First-principles data

| Crystal | Case | Theory | Remark | Infrared intensity per cell for polarization perpendicular to the surface [km/mol] |
|---|---|---|---|---|
| amorphous SiO2 with 4.1 OH per nm² | band of the symmetric C-H stretch of CH3 bonded to O (one mode per cell) at the reacting site after the step O-H* + SiMe3(OMe) → O-SiMe2(OMe)* + CH4, 1.5 nm² cell | rev-vdW-DF2 | not checked against measurements; one small patch, and a learned potential made the glass; the product may have lower forms | 0.0 |